First-principles data

At the r²SCAN level, the Ti-F complex (substitutional Ti and off-center substitutional F on two Al sites) in Al (space group Fm$\bar{3}$m, cubic) (108-site supercell, 3.61 Å apart, on lattice sites 4.88 Å apart, sharing 2 host neighbours, F beside 3 Al) shows a shortest F-Al interatomic distance of 1.93 angstrom and a F off-site displacement of 1.43 angstrom.
According to r²SCAN, an F interstitial at the Σ3 (111)[1$\bar{1}$0] symmetric tilt grain boundary of CsCl-type RuAl (6.49 solute atoms per nm²) has a d$_{min}$(F-Al) of 1.96 angstrom, a d$_{min}$(F-Ru) of 2.39 angstrom, a Bader charge of the F solute of -0.95 e and a change in grain boundary normal expansion with respect to the clean boundary of 0.22 angstrom.
At the r²SCAN level, the Mo-terminated A15 Mo3Al(001) / 8.2 F atoms per nm² / AlMo2-terminated A15 Mo3Al(001) junction (listed from the bottom up, close-packed rows parallel) (remark: an idealized interface; a lower structure may exist) shows a d$_{min}$(F-Al) of 1.77 angstrom and a d$_{min}$(F-Mo) of 2.11 angstrom.
According to r²SCAN, the (110)-oriented θ-CuAl$_{2}$ (Al-terminated)–F–θ-CuAl$_{2}$ (Al$_{2}$-terminated) sandwich with 3.3 interlayer atoms per nm² (listed from the bottom up, close-packed rows parallel) (remark: an idealized interface) has a d$_{min}$(F-Al) of 1.78 angstrom and a d$_{min}$(F-Cu) of 3.25 angstrom.
According to r²SCAN, F bound to the Al vacancy in intermetallic OsAl (space group Pm$\bar{3}$m, cubic) (F next to 2 Al, one Os atom moved from its own site to a site of Al) has a shortest F-Al interatomic distance of 1.93 angstrom and an off-centre distance of fluorine from the closest ideal osmium site (vacated) of 0.95 angstrom.
According to r²SCAN, the bcc Mo(110) / 7.5 F atoms per nm² / CsCl-type NiAl(110) junction (listed from the bottom up, matched at 9:6 surface cells, strained by up to 2.5%, each crystal's close-packed rows turned from the last one's by 16°) (remark: an idealized interface; a lower structure may exist) has a d$_{min}$(F-Al) of 1.76 angstrom, a d$_{min}$(F-Ni) of 2.84 angstrom and a d$_{min}$(F-Mo) of 2.19 angstrom.